Within r²SCAN, ScTiCuBe3 (R3m) is found to have a largest atomic magnetic moment of 0.81 μB, a J_s of 0.00 T, an abs(P(E_F)) of 0.0 % and an energy change from FM to the most stable non-FM ordering of -18 meV per magnetic atom. Y2AsO3F3 (P-1) was studied in r2SCAN+D4, where its cell volume per atom equals 15.0 Å3/atom. Within r²SCAN, PbHgF₆ (R3̄) is found to have a crystallographic density D_x of 6.78 g/cm^3, an energy above the lowest-energy combination of other phases of -11 meV atom⁻¹ and a cohesive energy E_c of 2.97 eV/atom. Within r2SCAN+rVV10, Ba₂HfTe₂Se₂ (I4/mmm) is found to have a lowest optical phonon frequency of 49 cm-1 and a highest optical phonon frequency for q → 0 including the nonanalytic term of 266 cm-1. LiBa2Mg2N3 (P63/mmc) was studied in r²SCAN, where its crystallographic density D_x equals 4.79 g/cm^3, its energy above the lowest-energy combination of other phases equals 147 meV atom⁻¹ and its cohesive energy E_c equals 3.52 eV/atom. Within r²SCAN, Tm₄Pt₁₇Al₃ (Pmmm) is found to have a crystallographic density D_x of 17.62 g/cm^3, an energy above the lowest-energy combination of other phases of -7 meV atom⁻¹ and an electronic density of states at the Fermi level N(E_F) of 0.43 per eV per atom. TlCuThTe₃ (Cmcm) was studied in PBEsol (remark: without LO-TO splitting), where its highest phonon wavenumber at q = 0 (without LO–TO splitting) equals 163 cm-1. TiSnO₃ (P3̄1m) was studied in r2SCAN with independent particles and HSE06's gap, where its high-frequency dielectric constant ε_∞ in the independent-particle approximation equals 3.67, its Abbe coefficient equals 14.1, its spread in the absorption edge across light polarizations equals 0.28 eV, its photovoltaic efficiency limit for an absorber thickness of 500 nm equals 0.9 % and its abs. coeff. (589 nm) equals 0.00 per μm. PtSe (P4₂/mmc) was studied in r²SCAN, where its E_form equals -0.38 eV/atom. Within HSE06, As₂Xe (P6₃/mmc) is found to have a calculated VBM–CBM gap of 1.72 eV. distorted 1T-niobium ditelluride was studied in r²SCAN, where its RMS Fermi velocity v_F,rms equals 3.61 10⁵ m/s and its r2SCAN mean in-plane plasma frequency ω_p,∥ equals 2.46 eV. Within r²SCAN, LiRaCl₃ (Pm3̄m) is found to have a calculated VBM–CBM gap of 5.29 eV. Within r²SCAN, CaZn(SeCN)4 (P-1) is found to have a crystallographic density D_x of 2.90 g/cm^3, an energy above the lowest-energy combination of other phases of 360 meV atom⁻¹ and a cohesive energy E_c of 4.62 eV/atom. Within r2SCAN+rVV10, KSrP (Pnma) is found to have a magnetization M of 0.00 μB per atom. Within r²SCAN, La₂CeO₄Se (P4/mmm) is found to have a magnetization M of 0.00 μB per atom. Within HSE06, TlNi₂S₃ (P3̄m1) is found to have a calculated VBM–CBM gap of 0.78 eV. ScCuSn (P6₃mc) was studied in r²SCAN, where its phonon-limited resistivity at 300 K along the most conductive direction (r2SCAN) equals 16.59 micro-ohm cm, its r2SCAN electrical resistivity anisotropy ratio (max/min) equals 2.92, its phonon-limited resistivity at 77 K from the Ziman formula (r2SCAN) equals 3.09 micro-ohm cm, its temperature coefficient of the phonon-limited resistivity at 300 K equals 0.366 % per K, its Drude momentum relaxation time at T = 300 K calculated with r²SCAN equals 58.8 fs and its ħω_p (r²SCAN) equals 1.98 eV. Sm2Zr2O7 (Fd-3m) was studied in HSE06 (remark: 4f levels left out), where its calculated E_g^dir equals 4.88 eV. Within r²SCAN, AuCd₃ (P6₃cm) is found to have an E_form of -0.17 eV/atom. Cs₃BaSbTe (P3m1) was studied in r2SCAN+rVV10, where its E_form equals -1.10 eV/atom. Ga₂GeSiS₂ (P2₁/m) was studied in HSE06, where its E_form equals -0.47 eV/atom. AgBiTeI₂ (P3m1) was studied in vdW-DF3-opt2, where its crystallographic density D_x equals 6.30 g/cm^3 and its energy above the lowest-energy combination of other phases equals 29 meV atom⁻¹. Within PBEsol, cubic antiperovskite Ca₃PbN is found to have a cell volume per atom of 23.0 Å3/atom. NaAgI₂ (Pmn2₁) was studied in HSE06, where its calculated E_g^dir equals 3.29 eV.